Computed values

According to DFT (PBEsol), Ir substituting for Pd in Cs2PdSb2 in C2/c (1 in 6) has a total spin moment ms of the cell of 1 μB and a largest atomic spin magnetic moment of 0.457 μB.